Simulation summary

When the solution reaction HF + Hf(OH)3(NHHf(OH)3) → Hf(OH)3(NH2) + HfF(OH)3 (solvent: water) (in pure water, 1 M undissociated molecules, continuum solvation only) is calculated with r2SCAN-D4/SMD//B3LYP-D4 (remark: checked against only a few measurements; the continuum hydrates HF too weakly), the Gibbs free energy of reaction at 25 °C is -116.8 kJ/mol.